When cobalt antimonide (Co₂Sb₃) (No. 167) is calculated with PBEsol, the bulk modulus K is 120 GPa.

We ran MACE-MPA-0 (machine-learned potential) on SnGe3Si3 (R3m) and found that its bulk modulus K is 69 GPa.

When MnFe3Co2Ni4 (Pmm2) is calculated with SevenNet-0 (machine-learned potential), the bulk modulus K is 156 GPa.

When K4SrCd3Bi4 (I-42m) is calculated with PET-OMAD-S (machine-learned potential), the bulk modulus K is 17 GPa.

When CrFe₂Ni₅ intermetallic (No. 139) is calculated with PET-OMat-S (machine-learned potential), the bulk modulus K is 172 GPa.

When Zr₄PtIn₂Ga intermetallic (No. 139) is calculated with SevenNet-l3i5 (machine-learned potential) (remark: doubtful: it relaxed to a cell whose proportions differ from the given one's by over 8%), the bulk modulus K is 113 GPa.

We ran PBEsol on HfZrPd₄In₂ intermetallic (No. 187) and found that its bulk modulus K is 155 GPa.

We ran PBEsol on Mg4Au3As (R-3m) and found that its bulk modulus K is 81 GPa.

When chromium zirconium tantalum carbide (CrZrTaC₃) (No. 44) is calculated with PBEsol, the bulk modulus K is 262 GPa.

When AgIn₂PSe₂ (No. 119) is calculated with PBEsol, the bulk modulus K is 58 GPa.

When cobalt rhodium zinc boride (Co₃Rh₅Zn₄B₄) (No. 1) is calculated with PET-OMat-S (machine-learned potential), the bulk modulus K is 185 GPa.

We ran PBEsol on Mg₂Cd₃STe₄ (No. 160) and found that its bulk modulus K is 41 GPa.

We ran PBEsol on Mn₂ZnGa intermetallic (No. 225) and found that its bulk modulus K is 154 GPa.

We ran PET-OMat-S (machine-learned potential) on HfPdCu (I4mm) and found that its bulk modulus K is 148 GPa.

We ran PBEsol on La₂AsBi (No. 166) and found that its bulk modulus K is 61 GPa.

When Sc₆Te₄S (No. 12) is calculated with PET-OMat-S (machine-learned potential), the bulk modulus K is 52 GPa.

We ran PBEsol on Mg2Cu3Ga (P63/mmc) and found that its bulk modulus K is 101 GPa.

We ran HSEsol on NaLiB₂C₂ (No. 25) and found that its bulk modulus K is 154 GPa.

We ran PBEsol on Co₄Pt₄Ni intermetallic (No. 139) and found that its bulk modulus K is 252 GPa.

We ran PET-MAD-S 1.6 (machine-learned potential) on hafnium titanium phosphide (Hf₂Ti₂P₅) (No. 12) and found that its bulk modulus K is 108 GPa.

When La₆In₂Al intermetallic (No. 189) is calculated with PET-MAD-S 1.6 (machine-learned potential), the bulk modulus K is 43 GPa.

When Rb₂Na₂Mg₃CdBi₄ (No. 42) is calculated with r2SCAN, the bulk modulus K is 17 GPa.

We ran PET-OMat-S (machine-learned potential) on V₂Nb₂C₃Si (No. 156) and found that its bulk modulus K is 229 GPa.

When Ti₄CuNi intermetallic (No. 123) is calculated with PBEsol, the bulk modulus K is 145 GPa.

When TiPd₄Al₃ intermetallic (No. 166) is calculated with MACE-MPA-0 (machine-learned potential), the bulk modulus K is 137 GPa.

When Hf7TiMo2Ir6 (C2) is calculated with MACE-MPA-0 (machine-learned potential), the bulk modulus K is 193 GPa.

When FePd₈ intermetallic (No. 139) is calculated with SevenNet-l3i5 (machine-learned potential), the bulk modulus K is 156 GPa.

We ran MACE-MPA-0 (machine-learned potential) on barium strontium gold oxide (Ba₂SrAu₃O₆) (No. 12) and found that its bulk modulus K is 44 GPa.

We ran MACE-MPA-0 (machine-learned potential) on NbW₄CN₄ (No. 156) and found that its bulk modulus K is 414 GPa.

When TaFePt₂ intermetallic (No. 139) is calculated with MACE-MPA-0 (machine-learned potential), the bulk modulus K is 250 GPa.

We ran MACE-MPA-0+D3(BJ) (machine-learned potential) on In3Al2P5 (C2) and found that its bulk modulus K is 89 GPa.

We ran PET-OMat-S (machine-learned potential) on Co₃PtNi₂ intermetallic (No. 141) and found that its bulk modulus K is 168 GPa.